1. diamond-cubic Ge (Fd-3m), C on Ge's site next to N on Ge's site, at the measured lattice, charge -3: r²SCAN Bader charge of Ge (one atom 3.9 Å from the defect's centre) -0.02 e, Bader charge of Ge (mean over 3 atoms 4.1 Å from the defect's centre) -0.03 e, Bader charge of Ge (one atom 4.2 Å from the defect's centre) -0.03 e, Bader charge of Ge (mean over 3 atoms 4.4 Å from the defect's centre) -0.02 e, Bader charge of Ge (mean over 3 atoms 4.5 Å from the defect's centre) -0.02 e, Bader charge of Ge (one atom 5.4 Å from the defect's centre) -0.04 e